* half-Heusler TaCoSn [F-43m]: DFT (r2SCAN) incompressibility 180 GPa
* BaMn2Bi2 [P-3m1]: r2SCAN+rVV10 incompressibility 40 GPa
* GeAs2O7 [P1]: r2SCAN+rVV10 incompressibility 77 GPa
* MgTi7V7O24(SO4) [P1]: r2SCAN+U incompressibility 113 GPa